We ran rev-vdW-DF2 on TaW2S4Se2 (Cm) and found that its calculated band gap E_g is 0.00 eV.
We ran HSE03 on ScHI₂ (No. 160) and found that its calculated band gap E_g is 2.72 eV.
We ran HSE06 on RhCaO₆Br (No. 149) (-2.4% biaxial strain in the (0001) plane) and found that its calculated band gap E_g is 2.73 eV.
We ran PBEsol on Hf8NiCo3 (P4/mmm) (+2.25% biaxial strain in the (001) plane, other dimensions held) and found that its calculated band gap E_g is 0.00 eV.
When GaAlNi₆Si₄ (No. 191) is calculated with rVV10, the calculated band gap E_g is 0.00 eV.
When Li2NbVSe4 (P-6m2) is calculated with r2SCAN0, the calculated band gap E_g is 1.29 eV.
We ran PBEsol on MnAu7 (I4/mmm) and found that its calculated band gap E_g is 0.00 eV.
We ran HSE06 on Mo6MnFeAl4C4 (Cm) (+1.6% uniaxial strain along [010]) and found that its calculated band gap E_g is 0.00 eV.